{"formula": "atomic gold adsorbed on suspended monolayer 2H-WS2 subjected to 2% equibiaxial tension", "xc": "rev-vdW-DF2", "ground-state charge for electron chemical potential at midgap [e]": 0.00}
{"formula": "P on Se's site beside P on Se's site in the same plane in free-standing monolayer 2H-WSe2", "xc": "rev-vdW-DF2", "ground-state charge for electron chemical potential at midgap [e]": -1}
{"formula": "freestanding monolayer h-BN with Mn substituted at the B site", "xc": "dielectric-dependent range-separated hybrid r²SCAN", "ground-state charge for electron chemical potential at midgap [e]": 0.00, "maximum stable charge state [e]": 1, "most negative thermodynamically stable charge [e]": -1}
{"formula": "Al adatom defect on a suspended 1T-SnS2 monolayer", "xc": "r²SCAN+rVV10", "remark": "a further charge may be stable", "ground-state charge for electron chemical potential at midgap [e]": 1}
{"formula": "Ag on Pd's site in free-standing monolayer PdS2 (pentagonal)", "xc": "HSE06", "ground-state charge for electron chemical potential at midgap [e]": 0.00, "maximum stable charge state [e]": 1, "most negative thermodynamically stable charge [e]": -1}